- the transition state of the gas-phase silylation Ni(tmeda)Cl2 + SiH2Cl2 → Ni(SiHCl2)(tmeda)Cl + HCl, singlet path; tmeda: tetramethylethylenediamine: ωB97X-D3(BJ) (remark: spin-contaminated) Ni-Cl distance (breaking bond) 2.58 Å, Mayer bond index of the breaking Ni···Cl bond 0.39, H-Si distance (breaking bond) 1.83 Å, Mayer bond index of the breaking H···Si bond 0.29, distance between the Ni and Si atoms of the bond being made 2.31 Å, forming-bond Ni-Si Mayer BO 0.66
- gas-phase reaction of NiCl2 with CH3C(O)OH giving Ni(CH3C(O)O)Cl and HCl: ωB97X-D3(BJ) Ni–Cl bond distance (reacting bond, first reactant) 2.07 Å, Ni–Cl Mayer bond order in the first reactant (reacting bond) 1.15, Hirshfeld atomic charge on nickel in reactant 1 0.41 e, second reactant's reacting H–O bond length 0.97 Å, Mayer bond order (MBO) of the reactive H–O bond in the second reactant 0.95